TiCl2 (Fmm2), sheet, 1 layer | rev-vdW-DF2 | electron affinity 3.53 eV
cesium zinc arsenide CsZnAs (P6̄m2, hexagonal), (112̄0) face, d_slab = 6.3 Å | PBEsol+D3 | electron affinity 2.09 eV